Simulation summary

## orthorhombic LaFeGa₄ [Pmma, no. 51]
r²SCAN results
second-order elastic constant C11: 135 GPa
second-order elastic constant C12: 51.8 GPa
second-order elastic constant C13: 39.9 GPa
second-order elastic constant C22: 125 GPa
second-order elastic constant C23: 55.3 GPa
second-order elastic constant C33: 125 GPa

## Li5Pt2H9 [I4/mcm]
r²SCAN results
second-order elastic constant C11: 57.5 GPa
second-order elastic constant C12: 52.6 GPa
second-order elastic constant C13: 11.5 GPa
second-order elastic constant C33: 92.7 GPa
second-order elastic constant C44: 28.4 GPa
second-order elastic constant C66: 32.3 GPa

## hexagonal Zr₆PdSn₂ [P6̄2m, no. 189]
r²SCAN results
second-order elastic constant C11: 192 GPa
second-order elastic constant C12: 75.6 GPa
second-order elastic constant C13: 94.1 GPa
second-order elastic constant C33: 145 GPa
second-order elastic constant C44: 70.1 GPa

## Ba4PdAg2 [C2/m]
r²SCAN results
second-order elastic constant C44: 14.0 GPa
second-order elastic constant C55: 11.3 GPa
second-order elastic constant C66: 11.2 GPa
second-order elastic constant C15: -1.7 GPa
second-order elastic constant C25: 0.9 GPa
second-order elastic constant C35: -1.3 GPa

## Pd4Au3 [Immm]
r²SCAN results
second-order elastic constant C11: 237 GPa
second-order elastic constant C12: 161 GPa
second-order elastic constant C13: 121 GPa
second-order elastic constant C22: 190 GPa
second-order elastic constant C23: 168 GPa
second-order elastic constant C33: 218 GPa

## rhombohedral Ti₈Nb₆Al [R3̄, no. 148]
r²SCAN results
second-order elastic constant C15: 2.7 GPa

## cubic TiRuIrGa [F4̄3m, no. 216]
r²SCAN results
second-order elastic constant C11: 421 GPa
second-order elastic constant C12: 163 GPa
second-order elastic constant C44: 138 GPa

## orthorhombic Gd₂HfS₅ [Pnma, no. 62]
r²SCAN results
second-order elastic constant C44: 55.7 GPa
second-order elastic constant C55: 47.4 GPa
second-order elastic constant C66: 52.2 GPa

## orthorhombic BaSi [Cmcm, no. 63]
r²SCAN results
second-order elastic constant C11: 71.1 GPa
second-order elastic constant C12: 27.4 GPa
second-order elastic constant C13: 16.7 GPa
second-order elastic constant C22: 52.3 GPa
second-order elastic constant C23: 14.4 GPa
second-order elastic constant C33: 78.3 GPa

## Chevrel-phase PbMo₆Se₈
r²SCAN results
second-order elastic constant C11: 78.6 GPa
second-order elastic constant C12: 50.2 GPa
second-order elastic constant C13: 41.2 GPa
second-order elastic constant C33: 170 GPa
second-order elastic constant C44: 25.9 GPa
second-order elastic constant C14: 4.0 GPa

## YIrGa5 [P4/mmm]
r²SCAN results
second-order elastic constant C11: 192 GPa
second-order elastic constant C12: 36.0 GPa
second-order elastic constant C13: 68.3 GPa
second-order elastic constant C33: 178 GPa
second-order elastic constant C44: 51.8 GPa
second-order elastic constant C66: 36.3 GPa

## tetragonal YScAs [P4/nmm, no. 129]
r²SCAN results
second-order elastic constant C11: 149 GPa
second-order elastic constant C12: 60.8 GPa
second-order elastic constant C13: 38.9 GPa
second-order elastic constant C33: 171 GPa
second-order elastic constant C44: 56.7 GPa
second-order elastic constant C66: 72.2 GPa

## triclinic C₉H₁₈N₄O₆ [P1, no. 1]
r²SCAN+rVV10 results
second-order elastic constant C11: 45.0 GPa
second-order elastic constant C12: 16.5 GPa
second-order elastic constant C13: 21.3 GPa
second-order elastic constant C22: 21.8 GPa
second-order elastic constant C23: 19.2 GPa
second-order elastic constant C33: 44.3 GPa

## triclinic C₁₄H₁₂Cl₂O₂ [P1̄, no. 2]
r²SCAN+rVV10 results
second-order elastic constant C45: 0.5 GPa
second-order elastic constant C46: 0.5 GPa
second-order elastic constant C56: -2.4 GPa

## monoclinic Ca₂HgO₂Br₂ [C2/m, no. 12]
r²SCAN results
second-order elastic constant C44: 5.9 GPa
second-order elastic constant C55: 14.3 GPa
second-order elastic constant C66: 10.5 GPa
second-order elastic constant C15: 12.3 GPa
second-order elastic constant C25: -0.5 GPa
second-order elastic constant C35: 6.2 GPa

## monoclinic NiV₂Se₄ [C2/m, no. 12]
r²SCAN results
second-order elastic constant C46: 3.2 GPa

## monoclinic Zr₂TiPd₄P₄ [Pm, no. 6]
r²SCAN results
second-order elastic constant C11: 207 GPa
second-order elastic constant C12: 115 GPa
second-order elastic constant C13: 103 GPa
second-order elastic constant C22: 224 GPa
second-order elastic constant C23: 116 GPa
second-order elastic constant C33: 283 GPa

## Hf10Si7 [P-31m]
r²SCAN results
second-order elastic constant C11: 288 GPa
second-order elastic constant C12: 93.1 GPa
second-order elastic constant C13: 74.0 GPa
second-order elastic constant C33: 268 GPa
second-order elastic constant C44: 81.8 GPa
second-order elastic constant C15: 17.6 GPa

## tetragonal TiCo₄Al₃ [I4/mmm, no. 139]
r²SCAN results
second-order elastic constant C11: 355 GPa
second-order elastic constant C12: 63.1 GPa
second-order elastic constant C13: 101 GPa
second-order elastic constant C33: 343 GPa
second-order elastic constant C44: 138 GPa
second-order elastic constant C66: 86.4 GPa

## monoclinic Sr₂Bi₂O₅ [P2₁/c, no. 14]
r²SCAN results
second-order elastic constant C44: 38.7 GPa
second-order elastic constant C55: 26.4 GPa
second-order elastic constant C66: 30.8 GPa
second-order elastic constant C15: -20.9 GPa
second-order elastic constant C25: -15.0 GPa
second-order elastic constant C35: -4.1 GPa

## tetragonal NdAsO₄ [I4₁/a, no. 88]
r²SCAN results
second-order elastic constant C11: 241 GPa
second-order elastic constant C12: 125 GPa
second-order elastic constant C13: 102 GPa
second-order elastic constant C33: 211 GPa
second-order elastic constant C44: 65.9 GPa
second-order elastic constant C66: 83.1 GPa

## orthorhombic Sr₃LaMn₂O₈ [Amm2, no. 38]
r²SCAN+U results
second-order elastic constant C44: 73.9 GPa
second-order elastic constant C55: 73.0 GPa
second-order elastic constant C66: 80.6 GPa

## tetragonal Bi₂O₂Te [I4/mmm, no. 139]
r²SCAN results
second-order elastic constant C11: 154 GPa
second-order elastic constant C12: 67.4 GPa
second-order elastic constant C13: 45.6 GPa
second-order elastic constant C33: 109 GPa
second-order elastic constant C44: 23.0 GPa
second-order elastic constant C66: 56.9 GPa

## monoclinic Zr₄Pd₃Pt [Pm, no. 6]
r²SCAN results
second-order elastic constant C44: 61.8 GPa
second-order elastic constant C55: 22.4 GPa
second-order elastic constant C66: 65.5 GPa
second-order elastic constant C15: 0.9 GPa
second-order elastic constant C25: -0.2 GPa
second-order elastic constant C35: -1.9 GPa